| compound | symmetry | method | result |
|---|---|---|---|
| ZnCo4S8 | #216 | r²SCAN | plasma frequency 1.99 eV; rms Fermi velocity 1.63 ×10⁵ m/s; resistivity times mean free path 21.7 ×10⁻¹⁶ Ω m² |
| HfO2 | Pbca | r²SCAN | nearest neighbours (Hf–O) 2.05 Å |